DFT results

| Compound | Space group | System | Theory | Remark | Result |
|---|---|---|---|---|---|
| amorphous In-Ga-Zn oxide (In:Ga:Zn = 2:1:1) | - | Zn atom (bonded to 4 O; to 3 O without the defect; 2.40 Å from the defect) at interstitial H (charge -1; as a hydroxyl; nearest metals Zn at 2.4 Å, Zn at 2.4 Å, Ga at 2.8 Å, In at 2.9 Å and Ga at 3.0 Å) | LAK on r2SCAN geometries | such values missed their lab check; a learned potential made the glass; it may ionize in a larger cell; metals trap two of the electrons, and in HSE06 such forms are almost never as stable as charge +1; the sign means little, as η is near 1 | zinc-67 quadrupolar coupling C_Q 26.4 MHz |
| In-Ga-Zn oxide (amorphous, 1:3:6 metal atomic ratio) | - | O atom (of a hydroxyl; neighbours Zn at 1.94 Å (which has 5 O), In at 2.19 Å (4 O), Ga at 2.32 Å (5 O); H at 0.988 Å; 0.99 Å from the defect) at interstitial H (charge -1; as a hydroxyl; nearest metals Zn at 2.4 Å, Zn at 2.4 Å, Ga at 2.6 Å, In at 2.7 Å and Ga at 3.0 Å) | DFT-r2SCAN | such values missed their lab check; a learned potential made the glass; metals trap two of the electrons, and in HSE06 such forms are almost never as stable as charge +1; includes a lasting rearrangement of the glass | ¹⁷O QCC (C_Q) -4.98 MHz; quadrupole asymmetry parameter η 0.16 |
| protonolysis reaction SiH2(CH3)2(g) + H2(g) → SiH3CH3(g) + CH4(g) | - | - | PW6B95-D3(BJ)//ωB97X-D3(BJ) | - | enthalpy of reaction at 298 K -16.7 kJ mol⁻¹ |
| clean (0001) face of α-phase Al2O3 | - | band of the rock of CH3 bonded to N (mixed with the antisymmetric deformation of CH3 bonded to N; the highest in wavenumber of 4 such; one mode per cell) at the reacting site after the step SiMe2(NMe2)2 → SiMe2(NMe2)* + NMe2*, A_cell = 1.4 nm² | DFT-PBEsol | not checked against measurements; other bonds also changed, which the equation doesn't show; the product may have lower forms; rough, from few k-points | IIR per cell (in-plane, x + y) 5.9 km/mol |
| MoSi2 | I4/mmm | S trapped at a vacancy of Si, S next to 5 Mo and 9 Si, including the vacancy's formation, S taken from H2S with release of H2, removed Si referred to the pure element | r2SCAN+rVV10 on rescaled r2SCAN geometries | not checked against measurements; vacancy energies converge slowly with the cell's size in this crystal | energy of solution ΔE_sol (ZPE not included) 1.65 eV; impurity solution energy after r2SCAN zero-point correction 1.57 eV |
| the reactant complex of the gas-phase protolysis RhCl3 + CH3SH → Rh(CH3S)Cl2 + HCl | - | singlet | ωB97X-D3(BJ) | - | Rh–Cl distance (bond broken in the reaction) 2.28 Å; MBO(Rh–Cl) for the bond broken during the reaction 0.89; H–S distance (bond broken in the reaction) 1.35 Å; MBO(H–S) for the bond broken during the reaction 0.93; Rh–S distance (bond formed in the reaction) 2.18 Å; Rh–S Mayer BO (bond made in the reaction) 0.97 |
| bilayer of MoSSe (Se-Mo-S from the bottom) on MoSSe (S-Mo-Se from the bottom) midway between AbA BcB and AbA CaC stacking | - | +2% in-plane biaxial strain, sites labeled bottom to top, uppercase for anions and lowercase for cations | r2SCAN+rVV10 | not checked against measurements | ΔE relative to AbA BcB stacking 14.63 meV per unit cell; vertical separation between the closest atomic planes of neighboring layers 3.385 Å |
| gallium nitride | #186 | Ga PKA, wz, primary knock-on atom with 4 N neighbours, 192 atoms, T = 0 K, launched along [-0.7 1 -0.3 0.12], 50° off a bond, passing 0.8 Å from the Ga atom 3.1 Å downrange | PBEsol molecular dynamics | not checked against measurements | Ed (any lasting lattice damage) 41.0 eV |
| sphalerite (zinc sulphide) | - | H_i-Na_Zn complex, lowest-energy structure taken separately for each charge | DFT-r2SCAN | the pair may not be bound; not checked against measurements | defect relaxation volume in charge state -2 at EF = E_VBM 15.9 Å^3; relaxation volume ΔV_rel of the -2 charge state, Fermi energy at the conduction band edge -2.9 Å^3; minimum dE_f/dε over defect orientations for biaxial tensile strain in the (001) plane, q = -2, EF at the VBM -63 meV/%; maximum dE_f/dε over defect orientations for biaxial tensile strain in the (001) plane, q = -2, EF at the VBM -62 meV/%; dE_f/dε for uniaxial stress ∥ [110] (ε > 0 in tension, q = -2, EF = E_VBM, min. over orientations) -40 meV/%; max. dE_f/dε over orientations (uniaxial stress ∥ [110], tensile ε > 0, q = -2, EF = E_VBM) -25 meV/% |
| otherwise H-terminated Ge(001)-(2×1) with one Ga atom as the dimer partner of the first atom | - | reaction Cl* + H* → HCl(g) (recombinative desorption) at neighbouring atoms of two dimers in one row (Ge-Cl and Ge-H), H-free Ga, 2.56 nm² cell | rev-vdW-DF2//r2SCAN+rVV10 | not checked against measurements | reaction energy to the separated products 1.75 eV |
| titanium-doped HfO2, antipolar orthorhombic phase (Pbca), dopant concentration 12.5% of cation sites | - | -2% biaxial strain relative to the polar phase's (111) plane, lowest-energy orientation for this phase, one Hf28Ti4O64 SQS cell | r2SCAN+rVV10 | not checked against measurements | smallest pseudocubic lattice constant 4.921 Å; middle pseudocubic lattice parameter 4.982 Å; longest edge of the pseudocubic cell 5.157 Å |
| amorphous InGaO_x (In/Ga = 1/1) | - | O atom (bonded to 1 In and 1 Ga; to 1 In and 2 Ga without the defect; 2.92 Å from the defect) at interstitial H (charge -1; as H on metal; nearest metals Ga at 1.5 Å, Ga at 2.6 Å, Ga at 2.9 Å, In at 2.9 Å and Ga at 3.0 Å) | DFT-r2SCAN | such values missed their lab check; a learned potential made the glass; usually not the lowest form at this charge; includes a lasting rearrangement of the glass; the sign means little, as η is near 1 | ¹⁷O QCC (C_Q) 4.63 MHz; quadrupole asymmetry parameter η 0.95 |
| an O vacancy with added N near the interface of amorphous HfO2 on amorphous SiO2 | - | 1.2 Å into the amorphous HfO2 from interface 1 | TASK | one site in one model; a metastable level in HSE06; a nearby site is lower; a lower state of another sort isn't counted; includes a wider rearrangement of the stack; an unsure charge correction; the same calculation in HSE06 missed its lab check | Et − Ev (+4/+3), a-HfO2 0.60 eV |
| TiAlN2 | #141 | Sb_N defect, ordered alloy | PBEsol on r2SCAN geometries | not checked against measurements | defect formation energy of dissolved Sb, chemical potentials set by bulk Sb and N2 12.16 eV |
| bare AlN(10-10) surface | - | ordered monolayer of the carboxylic acid C7H6O2 (R-COOH → RCOO* + H*, R = phenyl, H* on a surface anion), coverage 4.32 molecules nm⁻², 2 per surface cell | BEEF-vdW on rev-vdW-DF2 geometries | this kind of calculation missed its lab check; such changes were mostly too negative | coating-induced vacuum level shift without band bending -1.18 eV |
| gas-phase protolysis Rh(hfac)(CO)2 + (CH3)2NNH2 → Rh(CH3N(CH3)NH)(CO)2 + Hhfac | - | Hhfac: hexafluoroacetylacetone (enol), hfac: hexafluoroacetylacetonate | PW6B95-D3(BJ)//ωB97X-D3(BJ) | the same calculation in ωB97M-V missed its lab check on transition metals' reaction enthalpies | enthalpy of reaction at 298 K 68.2 kJ mol⁻¹ |